Simulation summary

r²SCAN+U gives Cu$_2$Mn$_3$O$_8$ in C2/m, #12 (calculated at 600 K) a lattice thermal conductivity along the a axis of 4.7 W/(m K), a lattice thermal conductivity along the b axis of 7.7 W/(m K) and a phonon thermal conductivity parallel to c of 7.3 W/(m K).